compound & space group & system & method & remark & result \\
\hline
β-trisilicon tetranitride & P63/m, #176 & Pb_{Si}, in its lowest form at each charge & DD-r²SCAN & not checked against measurements & charge-state -2 relaxation volume, Fermi level pinned to the valence band edge 11.7 Å³; trace of the relaxation volume tensor for q = -2, E_F at the CBM 7.2 Å³; ∂E^f/∂ε_biax, (001) plane, tensile ε > 0, q = -2, E_F = VBM -418 meV/%; minimum ∂E_form/∂ε over orientations, uniaxial tension along [100] with lateral relaxation, charge state -2, Fermi level at E_v -295 meV/%; formation energy change per unit tensile strain under [100] uniaxial stress, highest value over orientations, q = -2, E_F at the valence band maximum 38 meV/% \\
CO adsorbed on bare NiSi(010), in the setting Pnma, whose b is the shortest axis & - & coverage 0.89 per nm², intact & vdW-DF2 & not checked against measurements; the thin slab distorts; the surface is metastable, as it has a lower form & adsorption energy, negative when adsorption is favourable -0.83 eV \\
SiFBr + I channel of gas-phase SiFBrI dissociation & - & - & PBE0-D3(BJ)//ωB97X-D3(BJ) & not checked against measurements & D_0 1.55 eV \\
amorphous InGaZnO4 (cooled at 270 K/ps) & - & O atom (bonded to 2 Ga and 2 Zn; 3.79 Å from the defect) at an O vacancy (charge +2; the missing O was bonded to 1 Ga and 2 Zn; nearest metals Ga at 2.0 Å, Ga at 3.0 Å, Zn at 3.0 Å, Zn at 3.0 Å and Ga at 3.1 Å) & r2SCAN & such values missed their lab check; a learned potential made the glass; includes a lasting rearrangement of the glass & C_Q (e²qQ/h) of ¹⁷O -2.99 MHz; EFG tensor asymmetry 0.42 \\
reaction Ni(iPr-dad)2* + O* → Ni(CH3CH(CH3)NCHCHNC(CH3)CH3)(iPr-dad)* + OH* on Ni(111) & - & iPr-dad: 1,4-diisopropyl-1,4-diazabutadiene & harmonic transition-state theory on optB88-vdW//rev-vdW-DF2 & the same calculation in rev-vdW-DF2 missed its lab check on barriers & log10 of the reverse rate coefficient in s⁻¹ per surface site at 300 °C, for unit coverages of the reacting species -1.1 \\
Ti–O bond cleavage in Ti(OH)3-OTi(OH)3 (a cluster model of TiO2) by F⁻ in aqueous solution & - & 3 further explicit waters, etchant at 1 mol/L, a path on which the metal first binds the new group & r²SCAN-D4/SMD//B3LYP-D4 & this method missed its lab check; the change with temperature is unreliable; the metal has fewer neighbors than in many solids, so may react far more easily than its film; the metal may hold too few waters; ωB97M-V's barriers on metals are below measured ones; forms with a further bridge, which can be much lower, were left out & log10 k (Eyring, per bond, k in s⁻¹, 80 °C, 1 M etchant) 6.5 \\
the product complex of the gas-phase reaction Si(CH3)3(OCH3) + Si(O)(OSiH3)3 → Si(CH3)3(OCH2) + Si(OH)(OSiH3)3 & - & doublet; second reactant: a molecular model of a non-bridging oxygen, which is an Si-O radical; surface modeled: silica & PW6B95-D3(BJ)//ωB97X-D3(BJ) & not checked against measurements & ΔH_298 with respect to the isolated reactants -145.3 kJ mol⁻¹ \\
Re2Hf & P63/mmc, #194 & r2SCAN structure & PBEsol + Boltzmann transport with a constant mean free path & not checked against measurements & transverse orbital magnetoresistance Δρ/ρ at Bλ = 100 T nm (averaged over three axes) 0.97 %; transverse orbital magnetoresistance Δρ/ρ at Bλ = 1000 T nm (averaged over three axes) 32 %; longitudinal orbital MR ratio [ρ(B) − ρ(0)]/ρ(0) at Bℓ = 100 T nm, three-axis mean 0.30 %; longitudinal orbital MR ratio [ρ(B) − ρ(0)]/ρ(0) at Bℓ = 1000 T nm, three-axis mean 6.3 % \\
otherwise clean Si(001)-2×1 with one C atom in the nearest like top site not bonded to the site & - & reaction Cl* + H* → HCl(g) (recombinative desorption) at neighbouring atoms of two dimers in one row (Si-Cl and Si-H), 2.36 nm² cell & HSE06-D3(BJ)//r²SCAN+rVV10 & not checked against measurements; a state with two lone dangling bonds may have a lower, spin-polarized form & net reaction energy to the desorbed, separated products 2.70 eV \\
ruthenium monoaluminide (RuAl) & Pm-3m, #221 & in shear on (123) along [-1-11], other stresses relaxed & r2SCAN & not checked against measurements; approximate; only a few wavevectors were tested & soft-phonon-limited theoretical strength (true stress) 16.3 GPa; engineering shear strain γ at first instability 19.3 % \\
slab model of the orthorhombic Pca21 HfO2 (110) surface (free-standing, 8 cation layers) & - & polar axis c, with 3 NH3 taken up on each face per 36 Å² cell & r²SCAN+rVV10 & not checked against measurements & surface stress σ_s parallel to the 5.04 Å side of the cell (+ tensile, − compressive) -2.17 N/m; surface stress perpendicular to the 5.04 Å cell edge (tensile positive) 0.50 N/m; shear surface stress along the 5.04 Å cell edge (absolute value) 0.00 N/m \\
amorphous In-Ga oxide (In:Ga = 2:1) & - & H atom (of a hydroxyl; nearest O at 1.009 and 1.62 Å; its O has Ga at 1.98 Å (which has 3 O), In at 2.28 Å (5 O), In at 2.30 Å (6 O)) at interstitial H (charge -1; as a hydroxyl; nearest metals Ga at 2.4 Å, In at 2.7 Å, In at 2.8 Å, In at 2.8 Å and In at 3.2 Å) & HSE06 on r²SCAN geometries & such values missed their lab check, which had only other elements; a learned potential made the glass; it may ionize in a larger cell; metals trap two of the electrons, and in HSE06 such forms are almost never as stable as charge +1 & ²H quadrupolar coupling constant (C_Q) 0.176 MHz; EFG tensor asymmetry 0.07 \\
wurtzite CoO(0001) with 5.7 bridging OH per nm² (a model of cobalt's native oxide) versus methylated amorphous SiO2 (a model of SiOCH), with 2.8 Si-CH3 and 1.4 OH per nm² & - & initial uptake of bis(ethylcyclopentadienyl)ruthenium with no inhibitor, precursor at 10 Pa & transition-state theory on rev-vdW-DF2//r²SCAN+rVV10 (no better than guessing on published processes) & this method missed its lab check on sticking probabilities; first steps on ideal surfaces, not a film's selectivity; one patch of a glass that a learned potential made; the limits are for a further step that takes 1 s or no time; the slab may have a lower form; this approach missed its lab check on selectivity; this method nearly closes the oxide's gap; uptake on SiOCH may be too high; uptake on oxidised Co may be too high & lower limit of the base-10 logarithm of the rate of uptake on oxidised Co relative to that on SiOCH at 150 °C 13.1; upper end of the estimated range of log10 of the oxidized Co to SiOCH uptake rate ratio at 150 °C 16.1 \\
H2S adsorbed on bare TiN(100) & - & coverage 0.86 per nm², intact & RPBE & the same calculation in r2SCAN+rVV10 missed its lab check; the program warned about an electronic state & adsorption energy, negative when adsorption is favourable -0.08 eV \\
interstitial fluorine at the coincidence interface joining the (110) face of tetragonal MoSi2 to the tantalum-terminated (0001) face of TaN in the WC structure & - & one solute atom per 0.71 nm², matched at 4:9 surface cells, rotated by 0.1°, TaN strained by 2.8% and 2.5% & RPBE & not checked against measurements; an idealized interface, with no sites tried inside the TaN & segregation energy at the most stable site, relative to an interstitial site in bulk MoSi2 (negative = favourable) -3.80 eV \\
two-atom system of uncharged P and Pd in free space & - & lowest electronic state found, relative to the separate atoms & scalar-relativistic CCSD(T) & not checked against measurements & interatomic potential at 2 Å -1.895 eV \\